Simulation summary

Compound	Space group	Case	Method	Result
lead tin sulfide PbSnS2	-	2D sheet, under an in-plane biaxial strain of +0.75%	DFT (PBE)	hole mass (harmonic mean over directions) 0.439 m_e; energy relative to the unstrained cell 0.684 meV/atom; mean in-plane stress, positive in tension 0.365 N/m
potassium lithium tantalum oxide KLiTa2O6	R3	uniaxial strain ∥ [0001]: +2%	DFT (PBEsol)	volume 12.5 Å³ per atom